We ran HSE06-D3(BJ)//r2SCAN+rVV10 with a ωB97M-V cluster correction on the reaction H2O(g) → OH* + H* (dissociative adsorption) at the two atoms of one dimer (bare Ge and bare Ge) on H-terminated Ge(001)-(2×1) except at the reaction site (cell cross-section 2.56 nm² parallel to the surface) (remark: not checked against measurements) and found that its binding energy before reaction (negative if bound) is -0.63 eV and its energy of the product relative to the separated reactants is -1.42 eV. When the reaction O-SiMe3* + ZnEt2 → O-ZnEt* + SiMe3Et (inhibitor's displacement; following O-H* + SiMe3(NMe2) → O-SiMe3* + HNMe2; the grafted Si is bonded to one O of the surface) on α-cristobalite SiO2(101) surface with a single-silanol density of 4.9 nm⁻² (cell cross-section 1.63 nm² parallel to the surface) is calculated with RPBE//r2SCAN+rVV10 (remark: not checked against measurements), the binding energy before reaction (negative if bound) is 0.46 eV, the reaction energy ΔE, separated reactants → separated products is 0.32 eV, the energy change from separated reactants to products still adsorbed on the surface is 0.60 eV and the desorption energy of the volatile product is -0.28 eV. We ran ωB97M-V//r2SCAN+rVV10 with a CCSD(T) cluster correction on the reaction SiCl2(g) + Cl* → SiCl3* (insertion in a surface bond) at a surface Si atom on strained Si(001)-2x1:Cl (−1.5% in-plane, negative for compression) (cell cross-section 2.29 nm² parallel to the surface) (remark: not checked against measurements) and found that its binding energy before reaction (negative if bound) is -0.30 eV and its energy of the product relative to the separated reactants is -1.52 eV. When the reaction PH3(g) → PH2* + H* (dissociative adsorption) at the two atoms of one dimer (bare Ge and bare Ge) on clean Si(001)-(2×1) with a top layer of Ge (cell cross-section 2.36 nm² parallel to the surface) is calculated with r2SCAN+rVV10 (remark: not checked against measurements), the binding energy before reaction (negative if bound) is -1.08 eV and the energy of the product relative to the separated reactants is -1.60 eV.